With r2SCAN meta-GGA, we obtain for BaPdV2O8 (space group P-3, No. 147) (at 300 K) a lattice thermal conductivity along the a axis of 2.8 W/mK, a κph ∥ b of 2.8 W/mK and a c-axis lattice thermal conductivity of 2.0 W/mK.
With r2SCAN meta-GGA, we obtain for MgAlCrS4 (space group Imma, No. 74) an averaged Mg self-IFC of 119 N/m, an averaged Al self-IFC of 137 N/m, an averaged Cr self-IFC of 194 N/m and an averaged S self-IFC of 150 N/m.
With r2SCAN meta-GGA, we obtain for chalcopyrite MgSnP2 (remark: signs depend on the cell's orientation) a piezoelectric constant d14 of 2.8 pC/N and a piezoelectric constant d36 of 3.3 pC/N.
Calculations on p-type carriers in A-type Pr2O3 (space group P-3m1, No. 164) with HSE06 hybrid DFT yield a Seebeck coefficient at 600 K and a carrier concentration of 1e+18 cm⁻³ of 835 uV/K, a Seebeck coefficient at 600 K and a carrier concentration of 1e+19 cm⁻³ of 636 uV/K, a Seebeck coefficient at 600 K and a carrier concentration of 1e+20 cm⁻³ of 441 uV/K and a Seebeck coefficient at 600 K and a carrier concentration of 1e+21 cm⁻³ of 260 uV/K.
Calculations on CuMg2InSe4 (space group Cm, No. 8) (at 300 K) with r²SCAN+rVV10 yield a frequency below which phonons contribute 50% of κL of 32 cm^-1 and a frequency below which phonons contribute 90% of κL of 84 cm^-1.
Calculations on LaSbTe (space group P4/nmm, No. 129) with r²SCAN+rVV10 (remark: In frozen waves, with the same functional and other k-points, the mode nearest to the one at 112i cm⁻¹ lies at 67i, so that frequency is doubtful) yield a linear strain along a (%) per 1% increase in volume of 0.29 and a percentage change in lattice constant c for a volume change of 1% of 0.43.
With r2SCAN meta-GGA, we obtain for LuMoO4Cl (space group P-1, No. 2) (at 300 K) a third- to second-order force ratio F3/F2 in percent at classical thermal displacements of 14, a % of heat-carrying phonon scattering from 4ph processes of 14 and a percent of lattice heat conduction due to interband phonon tunneling of 10.
With r²SCAN with spin–orbit coupling, we obtain for p-type carriers in ZnAlF5 (space group Immm, No. 71) (remark: The holes are so heavy that they may hop rather than move in bands, which the calculation assumes) a Seebeck coefficient at 300 K and a carrier concentration of 1e+18 cm⁻³ of 766 uV/K, a Seebeck coefficient at 300 K and a carrier concentration of 1e+19 cm⁻³ of 568 uV/K, a Seebeck coefficient at 300 K and a carrier concentration of 1e+20 cm⁻³ of 370 uV/K and a Seebeck coefficient at 300 K and a carrier concentration of 1e+21 cm⁻³ of 177 uV/K.
Calculations on perovskite SmTiO3 (at 600 K) with r²SCAN+U yield a frequency below which phonons contribute 50% of κL of 63 cm^-1 and a frequency below which phonons contribute 90% of κL of 296 cm^-1.
With r2SCAN meta-GGA, we obtain for K2Mn3S4 (space group P2/c, No. 13) a single-axis rms displacement u_rms (K, 0 K) of 0.071 angstrom, a single-axis rms displacement u_rms (Mn, 0 K) of 0.050 angstrom and a single-axis rms displacement u_rms (S, 0 K) of 0.056 angstrom.
With HSE06 with spin–orbit coupling, we obtain for electrons in CdZn2O3 (space group Cc) a maximum power factor divided by relaxation time at 300 K of 1.9 ×10¹⁰ W/(m K² s), a maximum power factor divided by relaxation time at 600 K of 5.1 ×10¹⁰ W/(m K² s) and a maximum power factor divided by relaxation time at 900 K of 9.3 ×10¹⁰ W/(m K² s).
With r2SCAN meta-GGA, we obtain for Zr2NiAs2 (space group P6_3/mmc, No. 194) a single-axis rms displacement u_rms (Zr, 298 K) of 0.076 angstrom, a single-axis rms displacement u_rms (Ni, 298 K) of 0.090 angstrom and a single-axis rms displacement u_rms (As, 298 K) of 0.070 angstrom.
Calculations on Ti3Ni4Bi2Sb2 (space group I-42m, No. 121) with r2SCAN meta-GGA yield a strongest IR peak position of 250 cm^-1, an integrated IR intensity (strongest peak) of 1618 km/mol, an IR intensity summed over all modes of 3969 km/mol and a frequency of the highest polar LO mode of 290 cm^-1.
Calculations on La4Cu6MnS10 (space group P-1, No. 2) (at 300 K) with r2SCAN meta-GGA yield an a-axis κph within one 100 nm crystallite of 0.65 W/mK, a lattice contribution to the thermal conductivity along b within one grain of size 100 nm of 0.80 W/mK and a c-axis κph within one 100 nm crystallite of 0.74 W/mK.
Calculations on BaCu2V2O8 (space group I-42d, No. 122) with r²SCAN and HSE06 (remark: signs depend on the cell's orientation) yield a piezoelectric constant d14 of 1.0 pC/N and a piezoelectric constant d36 of -17.4 pC/N.
Calculations on HfTa(PO4)3 (space group R3c, No. 161) with r2SCAN meta-GGA yield an electron Fröhlich coupling constant of 5.37, a polaron binding energy for electrons of 477 meV, a dimensionless Fröhlich hole–phonon coupling constant of 9.93 and an average LO phonon energy of 82 meV.